Crystal & Symmetry & Method & Remark & E$_f$ [eV atom⁻¹] \\
\hline
ReWS$_2$Se$_2$ & Pm, #6 & rev-vdW-DF2 & - & -0.56 \\
monoclinic B$_2$OTi$_3$ & C2/m, No. 12 & r²SCAN+D3(BJ)-ATM & - & -1.38 \\
cubic Cd$_3$PbS$_4$ & Pm$\bar{3}$m, No. 221 & rSCAN & doubtful: it includes the strain energy of another functional's geometry & -0.65 \\
trigonal HfO$_6$Zr$_2$ & P$\bar{3}$m1, No. 164 & r2SCAN & - & -3.78 \\